At the DFT-r2SCAN level, an O atom (neighbours Ga at 1.93 Å (which has 5 O), Zn at 1.93 Å (5 O), Zn at 1.96 Å (3 O), In at 2.54 Å (6 O); 2.88 Å from the defect) at interstitial H (charge -1; as H on metal; nearest metals Zn at 1.6 Å, Zn at 1.7 Å, In at 3.2 Å, In at 3.2 Å and Ga at 3.3 Å) in amorphous InGaZnO4 (a-InGaZnO4) (remark: not checked against measurements; a learned potential made the glass; usually not the lowest form at this charge; without the cell's charged background, about 0.2 eV higher per unit of positive charge; with the core hole its sign may differ) shows an initial-state O 1s binding-energy shift (relative to its element's mean in the defect-free film) of -0.16 eV and an initial-state O 1s binding-energy shift (relative to the same atom without the defect) of -0.32 eV.